Compound & Space group & Theory & Result \\
\hline
SrSnO$_2$ & Pbca & DFT (r2SCAN) & cell volume per atom 18.6 Å³/atom \\
ScTh2PN2S & R3m & hybrid DFT (HSE06) & computed lowest direct bandgap 2.30 eV \\